Within r2SCAN+SOC, CuAl₅ intermetallic (Pmmm) is found to have a density of states within about 0.2 eV of the Fermi energy of 0.332 states/eV per atom. Within vdW-DF-cx, Hf6CNO (P312) (-4.5% uniaxial strain along [1-100]) is found to have a density of states within about 0.2 eV of the Fermi energy of 0.694 states/eV per atom. Within HSE06, TaRuN₂ (tantalum ruthenium nitride) (Pmm2) is found to have a density of states within about 0.2 eV of the Fermi energy of 0.257 states/eV per atom and an average electron speed at the Fermi level of 5.314 10⁵ m/s. Within LDA (VWN), CoSi (cobalt silicide) (Pnma) is found to have a density of states within about 0.2 eV of the Fermi energy of 0.580 states/eV per atom.